DFT results

Ni3In in Pm-3m / DFT-LDA / DOS within ~0.4 eV of EF 1.261 states/eV per atom / spin polarization ratio near the Fermi energy -21.35 % / maximum atom-resolved spin moment 0.211 μ_B
Mg₂Lu₃In in P3̄m1 / HSE / DOS within ~0.4 eV of EF 0.560 states/eV per atom / highest phonon frequency at q = 0 for the cell used in the calculation 230.3 cm-1